First-principles data

NbMoPt6Zn4 (I4/mmm) by DFT (LDA) → density of states N(E) averaged over approximately E_F ± 0.4 eV 0.414 states/eV per atom
GaSb₃Se₄Te₂ (R3m) by r2SCAN+rVV10 → density of states N(E) averaged over approximately E_F ± 0.2 eV 0.055 states/eV per atom
RbK₂H₂F (I4/mmm), +1.5% biaxial strain in the (001) plane by MS1 → calculated band gap 4.45 eV
chalcopyrite CuInS₂ (I-42d), at 3 GPa by PBEsol0 → calculated band gap 1.87 eV [expt.: CuInS2 (chalcopyrite, I-42d) at ambient pressure: band gap = 1.55 eV]
Rb₃SeO₄H (P-43m), on the lattice of Cs3SeO4H by HSE06+BSE → binding energy of the lowest zero-momentum exciton 2.082 eV, photon energy of the first optically allowed exciton resonance 3.302 eV
Ag₅BrI₄ (I4/mmm), on the lattice of Na5BrI4 by DFT-r2SCAN → average nearest-neighbor distance 2.936 Å, ⟨d_NN⟩ (Ag site, 6-fold coordination) 3.190 Å
Ca₂TiO₄ (I4/mmm) by DFT-HSE06 → average volume per atom 12.4 Å³/atom
Cu3YAl2O6 (C2/m) by optPBE-vdW (remark: doubtful: the cell and its end members may not have kept one structure) → mixing enthalpy with respect to R-3m CuAlO₂ and R-3m CuYO₂ 78.38 meV atom⁻¹
NbPd₂Zn (I4/mmm) by DFT-r2SCAN → density of states N(E) averaged over approximately E_F ± 0.4 eV 0.769 states/eV per atom, modulus of rigidity (Hill average) 44.94 GPa, polycrystalline Young's modulus (Hill) 124.8 GPa, highest Γ-point phonon frequency of the simulation cell 232.3 cm^-1, VRH Poisson's ratio 0.389
Cu₃AuI₄ (P-43m) by N12 → bulk modulus B_0 39 GPa
SrCaGa (P4/nmm) by DFT-PBEsol → density of states N(E) averaged over approximately E_F ± 0.2 eV 1.156 states/eV per atom
Mg2SeTe (P4/mmm) by vdW-DF2 → second-order elastic constant C13 26.58 GPa, second-order elastic constant C33 81.54 GPa, second-order elastic constant C44 34.32 GPa, VRH Poisson's ratio 0.217, v_L (polycrystal) 4.558 km s⁻¹, aggregate shear-wave velocity V_S 2.741 km s⁻¹